Computed values

Compound, Method, Result
O2 on an adsorbate-free gold monolayer supported on the niobium (110) surface, PET-MAD (a learned potential), O2 dissociation barrier 0.00 eV; O2 dissociative adsorption energy -1.54 eV
O2/Ir(111) system at 3/4 ML O precoverage and -1.8% applied strain, the mean of r2SCAN and BEEF-vdW, O2 dissociation barrier 1.2 eV; O2 dissociative adsorption energy 0.462 eV; work function before O2 arrives 6.48 eV
O2 on monolayer zinc supported on ruthenium (0001) with 1/4 monolayer of adsorbed oxygen, PET-MAD (a learned potential), O2 dissociation barrier 0.00 eV; O2 dissociative adsorption energy -5.04 eV
"O2 on Cu(111), with oxygen at 1/4 ML", the mean of r2SCAN and BEEF-vdW, O2 dissociation barrier 0.26 eV; O2 dissociative adsorption energy -0.202 eV; work function before O2 arrives 5.89 eV
"O2 on Pt(111), bare", BEEF-vdW (Quantum ESPRESSO), O2 dissociation barrier 0.00 eV; O2 dissociative adsorption energy -1.87 eV; work function before O2 arrives 5.91 eV
"O2 on W(110), with oxygen at 1/2 ML", the mean of r2SCAN and BEEF-vdW, O2 dissociation barrier 0.00 eV; O2 dissociative adsorption energy -7.08 eV; work function before O2 arrives 5.26 eV